Simulation summary

| Compound | Symmetry | System | Functional | Remark | Result |
|---|---|---|---|---|---|
| dried amorphous SiO2, with strained, exposed Si and 1.4 free OH per nm² | - | O atom (bonded to 2 H, and to Si of the surface; donating an H bond to O) of intact adsorbed H2O, coverage 0.69 per nm² | HSE06 ΔSCF on r²SCAN+rVV10 geometries | not checked against measurements; one small patch, and a learned potential made the glass; the surface is metastable, as it has a lower form; at best metastable, as a reacted form is lower | O 1s XPS peak shift in binding energy, referenced to O with 2 bonded H neighbours in H2O vapour 1.78 eV |
| a-InGaZnO4 (cooling rate 3 K/ps) | - | O atom (neighbours Ga at 1.82 Å (which has 4 O), Zn at 1.98 Å (5 O), Zn at 2.03 Å (4 O), In at 2.24 Å (6 O); 2.3 Å from the defect) at an O vacancy (charge +2; the missing O was bonded to 2 Ga and 2 Zn; nearest metals Ga at 2.1 Å, Zn at 2.2 Å, Zn at 2.3 Å, Ga at 2.3 Å and In at 3.4 Å) | HSE06 ΔSCF on r²SCAN geometries | not checked against measurements; a learned potential made the glass; without the cell's charged background, about 0.2 eV higher per unit of positive charge | EB(O 1s) − ⟨EB(O 1s, defect-free film)⟩ 0.02 eV |
| a-InGaZnO (In:Ga:Zn = 3:1:2) | - | O atom (neighbours Ga at 2.02 Å (which has 6 O), In at 2.17 Å (6 O), In at 2.19 Å (6 O), In at 2.22 Å (6 O)), pristine, quenched model 3 | LAK ΔSCF on r²SCAN geometries | not checked against measurements; a learned potential made the glass | EB(O 1s) − ⟨EB(O 1s, defect-free film)⟩ -0.40 eV |
| gallium phosphide | - | O_P, charge -1, atom: O with 3 Ga at 1.93 to 2.07 Å, part of the defect | PBEsol ΔSCF on r²SCAN geometries | such values missed their lab check | O 1s core-level binding energy shift relative to substitutional O on the P site in charge state +1 -1.17 eV |
| α-alumina | R-3c | O_i, charge 0, atom: O with 1 O at 1.47 Å and 2 Al at 1.84 to 1.92 Å, part of the defect | PBEsol ΔSCF on r²SCAN geometries | such values missed their lab check | ΔBE(O 1s) vs. defect-free bulk 1.36 eV |
| a-InGaO (In:Ga = 1:2) | - | O atom (of a hydroxyl; neighbours In at 2.13 Å (which has 6 O), In at 2.17 Å (6 O); H at 0.980 Å; 0.98 Å from the defect) at interstitial H (charge +1; as a hydroxyl; nearest metals Ga at 2.4 Å, In at 2.5 Å, Ga at 2.6 Å, In at 2.7 Å and Ga at 2.8 Å) | r²SCAN ΔSCF | a learned potential made the glass; without the cell's charged background, about 0.2 eV higher per unit of positive charge | EB(O 1s) − ⟨EB(O 1s, defect-free film)⟩ 0.61 eV |
| a-InGaZnO (In:Ga:Zn = 4:1:1) | - | O atom (neighbours Zn at 2.04 Å (which has 4 O), In at 2.09 Å (5 O), Ga at 2.11 Å (5 O), In at 2.16 Å (6 O); 2.79 Å from the defect) at interstitial H (charge -1; as H on metal; nearest metals In at 1.9 Å, In at 2.1 Å, In at 2.9 Å, In at 3.0 Å and Zn at 3.4 Å) | HSE06 ΔSCF on r²SCAN geometries | not checked against measurements; a learned potential made the glass; usually not the lowest form at this charge; without the cell's charged background, about 0.2 eV higher per unit of positive charge | EB(O 1s) − ⟨EB(O 1s, defect-free film)⟩ -0.24 eV |
| Si(001)–Al2O3 interface | - | O atom (bonded to 3 Al at 1.75 to 1.85 Å; 7.1 Å into the amorphous Al2O3 from the interface) in a stack | r²SCAN ΔSCF on HSE06 geometries | atoms' shifts narrowly missed their lab check; one small model of the interface | O 1s BE shift (reference: mean peak position inside the amorphous Al2O3 film) 0.43 eV |